Calculated properties

Cu(111) clean surface, reaction F* + BF2* → BF3 (ligand's removal by a reducing agent's fragment; following BF3 → BF2* + F*; the grafted B is bonded to two Cu of the surface), 0.88 nm² cell; r2SCAN+rVV10; transition-state interatomic distance of the B–F bond made in the reaction 2.02 angstrom; TS bond length of the shorter of the two B–Cu bonds that are cleaved 2.08 angstrom; TS bond length of the longer of the two B–Cu bonds that are cleaved 3.81 angstrom; length of the shortest of 3 scissile F–Cu bonds in the TS geometry 2.16 angstrom; TS bond length r(F–Cu), longest of 3 bonds broken in the reaction 2.18 angstrom; ν_i(TS), lower bound 287 cm⁻¹